crystal	system	theory	remark	result
β-Si3N4(0001) with 6.0 × 10^14 cm⁻² NH2 and 6.0 × 10^14 cm⁻² NH	etch step (*N)SiF3 + H2O(g) → *NH + SiF3(OH)(g) (H2O breaking the last Si-N back bond; once the site has reacted with 2 HF; the site also has a dative bond), simulation cell with a 1.50 nm² cross-section parallel to the surface	ωB97M-V//r2SCAN+rVV10 with a CCSD(T) cluster correction	r2SCAN+rVV10 missed its lab check on barriers; the reference surface relaxed to a lower form	intrinsic barrier from the adsorbed state 1.25 eV; transition-state energy vs. reactants at infinite separation 0.74 eV; E_TS − E_products(ads) 1.73 eV
Ta(110) with one in four surface atoms substituted by Al	-	PBEsol	the added element's arrangement is assumed	workfunction 4.51 eV
otherwise H-covered Si(001)-2×1 with rebonded SB steps	reaction SiCl2(g) → SiCl2* (addition to dangling bonds; the Si atom bridges the two sites) at the two atoms of the upper terrace's last dimer (bare Si and bare Si), 4.73 nm² cell	r2SCAN+rVV10	-	Si–Si interatomic distance in the product geometry, shorter of the two new bonds 2.31 Å; product r(Si–Si), max of 2 new bonds 2.31 Å
cleavage of chlorine from surface-bound SiClOH, with SiOH and Cl both staying adsorbed, on Mo3Si(110) terminated by silicon	-	rev-vdW-DF2	this method missed its lab check	energy barrier for the surface reaction from the adsorbed initial state 0.37 eV
CCHCHC* → 2 CHC* on Si-terminated NbSi2(10-12)	-	harmonic transition-state theory on r2SCAN+rVV10//rev-vdW-DF2	the same calculation in rev-vdW-DF2 missed its lab check on barriers	decadic logarithm of the forward rate coefficient in s⁻¹ at 200 °C -3.7; decadic logarithm of the forward rate coefficient in s⁻¹ at 300 °C -0.7; decadic logarithm of the forward rate coefficient in s⁻¹ at 400 °C 1.5; log10 k_b (s⁻¹ per site, unit coverages) at 300 °C -1.0
the 180° domain wall on (11-20) in wurtzite InN	the armchair inversion boundary, at -4% biaxial strain across the polar axis	r2SCAN	not checked against measurements; one structure has almost no gap	domain-wall energy 301.9 mJ/m²; domain-wall motion barrier per unit wall area 316.8 mJ/m²
monoclinic (P21/c) HfO2 with Al on 6.25% of the cation sites and compensating vacancies on 1.56% of the O sites	clamped to the polar phase's (001) plane at -3% biaxial strain, in its own lowest orientation, one quasi-random Hf30Al2O63 cell	HSE06 on r2SCAN+rVV10 geometries	not checked against measurements	offset of the highest occupied level from that of the polar Pca2_1 film, aligned at the anions -0.05 eV; E_CBM − E_CBM(polar Pca21 film), aligned at the anions -0.12 eV
an extra Ba atom in amorphous SiO2	charge +2, Fermi level at mid-gap, mean over cells' lowest sites	HSE06 on r2SCAN geometries	not checked against measurements; a learned potential made the glass	solution energy relative to a free Ba atom -4.98 eV